crystal, case, functional, r(H–N) of the bond to the substrate prior to the kick [Å], Bader partial charge on the recoil hydrogen atom before it is kicked [e], average Bader charge on the bonded N neighbours prior to recoil [e]
"GaN(10-10), with one F on each top Ga and one H on each top N", "recoil ejection of H from the surface, kick along the outward normal to the H atom, which has 1 H-N bond to the surface and lies 0.65 Å below the highest atom, 0.99 nm² cell at 0 K", DFT-r2SCAN, 1.03, 0.50, -1.52